Calculated properties

Calculations on the elementary step NH2NH* + * → NHNH* + H* on Mo(110) with optB88-vdW//rev-vdW-DF2 (remark: the same calculation in rev-vdW-DF2 missed its lab check) yield an activation barrier from the adsorbed reactant of 1.02 eV.
Calculations on the elementary step CH3OH* + * → CH3O* + H* on Ru(10-15) with RPBE//rev-vdW-DF2 yield an activation barrier from the adsorbed reactant of 0.58 eV and an energy of the transition state relative to the gas-phase reactant of 0.17 eV.
With RPBE//rev-vdW-DF2, we obtain for the reaction AlHCl* → AlH* + Cl* on Rh(111) (remark: a bond is so stretched that an adsorbate may be little more than its pieces; the barrier may be far too high, as the path may not begin at the reactant's lowest pose) an activation barrier from the adsorbed reactant of 1.21 eV.
Calculations on BN* → B* + N* on Ir(111) with r2SCAN+rVV10//rev-vdW-DF2 (remark: the same calculation in rev-vdW-DF2 missed its lab check) yield an activation barrier from the adsorbed reactant of 1.10 eV.